Calculated properties

crystal  space group  method  reflectance at 450 nm [%]  reflectance at 550 nm [%]  reflectance at 633 nm [%]  reflectance at 650 nm [%]
V2Ru5Si  Pbam  r2SCAN meta-GGA  66  65  65  65